Simulation summary

Calculations on an O atom (bonded to 1 In and 2 Ga; 2.62 Å from the defect) at interstitial H (charge -1; as H on metal; nearest metals Zn at 1.6 Å, In at 2.1 Å, Zn at 2.8 Å, In at 3.0 Å and Ga at 3.3 Å) in InGaZnO4 in the amorphous phase with r²SCAN (remark: such values missed their lab check; a learned potential made the glass; usually not the lowest form at this charge) yield a ¹⁷O quadrupole coupling constant (C_Q) of 6.72 MHz and a quadrupolar asymmetry of 0.06.